Calculated properties

N2Ru (Pnnm)
functional: r2SCAN
calculated bandgap: 0.00 eV